| Crystal | Symmetry | System | Method | Remark | Result |
|---|---|---|---|---|---|
| CdZn2O3(010) | Cc, No. 9 | d_slab = 5.0 Å | BEEF-vdW | - | ionization energy 5.60 eV |
| SrAgVO4 | P21/m | neutral Ag vacancy, 28-atom cell | rMS-RPBEl | - | net spin moment of the cell 0.999 μB; largest spin moment on one atom 0.198 μB |
| CsRbF4 | Cmmm, No. 65 | - | HSE | - | density of states within about 0.4 eV of the Fermi level 0.602 states/eV per atom; energy of mixing from CsF2 and RbF2 in the I4/mmm structure 6.840 meV/atom |
| Zr2NbAu(110) | P4/mmm, No. 123 | d_slab = 4.8 Å | SCAN+rVV10 | doubtful | density of states within about 0.2 eV of the Fermi level 1.195 states/eV per atom |
| Zr2Pd3NiAl2 | P3m1, No. 156 | neutral vacant Ni site, 32-atom host supercell | HSE | - | density of states within about 0.4 eV of the Fermi level 0.475 states/eV per atom |
| Pt5Pd4 | Immm | (001) surface, 5.8 Å film | GGA-PBEsol | - | density of states within about 0.2 eV of the Fermi level 2.027 states/eV per atom |
| Mn2ZnC | P63/mmc | (10-10) surface, 4.9 Å film | HSE | - | work function 3.76 eV |
| Tl5Te2Br | I4/mcm | S substituting for Br, 1 in 4 | PET-OMat-S (machine-learned potential) | - | substitution energy 1.46 eV |
| Sc5BiTe4 | C2/m, No. 12 | substitutional Se on the Te site (site 1 of 2), substituted fraction x = 1/12 | HSEsol | - | density of states within about 0.4 eV of the Fermi level 0.443 states/eV per atom |
| Ba2InTe4 | P21/m, No. 11 | - | HSE | doubtful: it includes the strain energy of another functional's geometry | formation energy -1.30 eV per atom |
| MgHgZn4S6 | P3m1, No. 156 | neutral Mg-on-Zn antisite defect (site 4 of 4), 36-atom supercell, referenced to the pure elements | GGA-PBEsol | - | formation energy -1.23 eV |
| In5PAs3Sb | C2, No. 5 | substitutional S on the As site (site 2 of 3), substituted fraction x = 1/9 | GGA-PBEsol | - | substitution energy -0.06 eV |
| Hf2Ti3Al2C3 | R-3m, No. 166 | substitutional Sc on the Ti site (3-fold site), substituted fraction x = 1/12 | GGA-PBEsol | - | density of states within about 0.4 eV of the Fermi level 0.354 states/eV per atom |
| Cd2SnSiP4 | Ama2, No. 40 | - | PET-MAD-S 1.6 (machine-learned potential) | - | bulk modulus 66 GPa |
| InSnBi | F-43m, No. 216 | - | WC | - | theoretical band gap 0.00 eV |
| cubic CdTe | - | substitutional Sn on the Te site, substituted fraction x = 1/16 | LDA | doubtful | net spin moment of the cell 0.164 μB; largest spin moment on one atom 0.040 μB |